{"formula": "α-AlF3(01-12) at its sixfold site", "case": "reaction Al* + 3 F* + 2 C2H6(g) → Al vacancy + AlF(C2H5)2(g) + 2 HF(g) at a top Al atom (originally bonded to 6 F), 1.92 nm² cell", "xc": "rev-vdW-DF2//r2SCAN+rVV10", "remark": "r2SCAN+rVV10 missed its lab check on which materials etch", "overall reaction energy per removed atom [eV]": 8.63}
{"formula": "gaseous AuBr", "case": "name: gold monobromide", "xc": "ωB97M-V//ωB97X-D3(BJ)", "adiabatic electron affinity [eV]": 2.02}
{"formula": "reaction SiH3N(CH3)2* → N(CH3)2* + SiH3* on Si-terminated PtSi(011) (axes b < a < c) precovered with 5.1 F per nm²", "case": "cell cross-section 1.58 nm^2", "xc": "harmonic transition-state theory on rev-vdW-DF2", "remark": "this method missed its lab check on clean surfaces' barriers; the surface itself rearranges; the layer rearranges into a higher form than its reference, and a lower one may exist; may be too fast, as any rise to the separated fragments isn't counted", "log10 of the forward rate coefficient in s⁻¹ at 200 °C": 1.7, "log10 of the forward rate coefficient in s⁻¹ at 300 °C": 3.4, "log10 of the forward rate coefficient in s⁻¹ at 400 °C": 4.6}
{"formula": "amorphous mixed oxide of indium, gallium and zinc in the atomic proportions 10:1:1", "case": "O atom (bonded to 4 In at 2.15 to 2.24 Å), melt-quench model no. 5, without defects", "xc": "r2SCAN with semicore states", "remark": "such values missed their lab check; a learned potential made the glass", "¹⁷O quadrupole coupling C_Q (eQV_zz/h) [MHz]": -1.19}
{"formula": "diamond (C)", "case": "interstitial B atom (Bᵢ), total magnetic moment 0 μB for q = -1 and 1 μB for q = -2, metastable configuration at q = -1", "xc": "DD-r2SCAN", "remark": "the same atoms are lower as another defect", "(−/2−) CTL above the VBM [eV]": 5.00, "(−/2−) CTL below the CBM [eV]": 0.59}
{"formula": "amorphous In-Ga-Zn oxide (In:Ga:Zn = 4:1:1)", "case": "In atom (neighbours O at 2.10, 2.13, 2.14 and 2.18 Å; H at 1.92 Å; nearest metal In at 3.16 Å; 1.92 Å from the defect) at an O vacancy holding one H (charge +1; as H on metal; the missing O was bonded to 3 In and 1 Zn; nearest metals In at 2.2 Å, In at 2.3 Å, Zn at 2.5 Å, In at 2.6 Å and Ga at 3.3 Å)", "xc": "LAK ΔSCF on r2SCAN geometries", "remark": "not checked against measurements; a learned potential made the glass; without the cell's charged background, about 0.2 eV higher per unit of positive charge", "In 3d core-level shift (CLS) from the mean In binding energy in the pristine film [eV]": 0.33}
{"formula": "Pt", "sg": "Fm-3m", "case": "Mn on Pt's site at the 1/2⟨110⟩ 60° dislocation, Burgers vector 1/2⟨110⟩, line along ⟨110⟩, glide plane (111), one defect per 8.3 Å of line", "xc": "DFT (PBEsol)", "distance between Mn and its closest neighboring atom in the bulk [Å]": 2.73, "q_Löwdin(Mn), bulk [e]": 0.57, "Hirshfeld moment on the Mn atom in the bulk crystal [Bohr magnetons]": 3.53}
{"formula": "initially bare Cu(111), then modified (added Br: 4.6 per nm²)", "case": "recoil ejection of CuBr from the surface, kick along the outward normal to the group CuBr as a whole with ligands that it shared with its neighbours, which has 9 Cu-Cu and 2 Br-Cu bonds to the surface and whose Cu lies 2.02 Å below the highest atom, 0.66 nm² cell at 0 K, one trajectory after a recoil of 5.127 eV", "xc": "r2SCAN molecular dynamics", "normal component of the CuBr kinetic energy after 234.66 fs [eV]": 0.29, "normal component of the CuBr kinetic energy after 342.28 fs [eV]": 0.09}
{"formula": "hafnon (HfSiO₄)", "case": "Al atom occupying a Si lattice site next to an Al atom occupying a Si lattice site (Al_{Si}–Al_{Si}), charge -1, spin 1/2, about Cs symmetry, nucleus: O with 1 Al at 1.81 Å and 2 Hf at 2.19 to 2.33 Å, with the most spin", "xc": "PBEsol on HSE06 geometries", "remark": "this charge is never the stable one", "¹⁷O isotropic hyperfine coupling constant [MHz]": -16.8, "uniaxial hyperfine constant b of the oxygen-17 nucleus (A∥ = a + 2b) [MHz]": -67.0, "¹⁷O quadrupole coupling constant [MHz]": -6.46, "spin-up minus spin-down electron count in the atom's Voronoi cell [electrons]": 0.458}
{"formula": "single Ga adatom on θ-TaN(0001) carrying a complete NH layer on the next N sites", "xc": "transition-state theory on rev-vdW-DF2", "remark": "the same calculation in r2SCAN+rVV10 missed its lab check on barriers; an idealized termination", "adatom hop rate per path along the easy diffusion direction at 25 °C [s⁻¹]": 2.2e+10, "adatom hop rate per path along the easy diffusion direction at 100 °C [s⁻¹]": 5.8e+10}
{"formula": "bare (110)-oriented RuAl surface", "case": "ordered monolayer of the carboxylic acid C12H24O3 (R-COOH → RCOO* + ½ H2, R = 11-hydroxyundecyl), areal density 3.99 nm⁻², 1-molecule supercell", "xc": "rev-vdW-DF2", "remark": "not checked against measurements; r2SCAN+rVV10's magnetism here may be an artefact", "SAM formation energy per molecule vs the unfunctionalized surface and gas-phase precursor (negative if exothermic) [eV]": -2.22, "ΔE_rxn per unit area (vs uncoated surface + gas, negative if exothermic) [eV/nm²]": -8.9, "work function Φ of the uncoated substrate [eV]": 4.97}
{"formula": "O vacancy near the amorphous Al₂O₃/amorphous SiO₂ interface", "case": "z = 4.7 Å into a-SiO₂ (z = 0 at interface 1), bonding neighbors: 2 Si, EF = 0 at the a-Al₂O₃ VBM, O₂ molecules as chemical potential reference", "xc": "hybrid DFT (HSE06)", "remark": "one site in one model; the carrier is trapped on other atoms nearby; its rebonding leaves an atom further out short of a bond; not checked against measurements", "formation energy (q = +1) [eV]": 4.11}
{"formula": "Mo", "sg": "No. 229", "case": "ordered substitutional alloy with Ge occupying 1/16 of the Mo sites, charge-neutral Mo₁₅Ge cell with Pm-3m symmetry", "xc": "RPBE", "average lattice constant a (per host unit cell) [Å]": 3.171}
{"formula": "gaseous IrCp(vtms)", "case": "name: (cyclopentadienyl)(vinyltrimethylsilane)iridium", "xc": "ωB97M-V//ωB97X-D3(BJ)", "cation relaxation energy (E_relaxed − E_neutral geometry) [eV]": -0.29}
{"formula": "amorphous mixed oxide of indium, gallium and zinc in the atomic proportions 2:1:3", "case": "Zn atom (bonded to 4 O; 3.55 Å from the defect) at an O vacancy holding one H (charge +1; as H on metal; the missing O was bonded to 3 In; nearest metals In at 2.1 Å, In at 2.2 Å, In at 2.6 Å, Ga at 2.7 Å and Ga at 3.2 Å)", "xc": "LAK on r2SCAN geometries", "remark": "such values missed their lab check; a learned potential made the glass", "electric quadrupole interaction constant C_Q(⁶⁷Zn) [MHz]": 27.4}
{"formula": "monoclinic HfO₂", "sg": "No. 14", "case": "Os atom occupying a Hf lattice site (Os_{Hf}), charge +3, spin 1/2, about C1 symmetry, nucleus: Hf with 7 O at 2.03 to 2.27 Å, 3.46 Å from the atom with the most spin", "xc": "DD-PBE0 on HSE06 geometries", "spin-up minus spin-down electron count in the atom's Voronoi cell [electrons]": 0.005}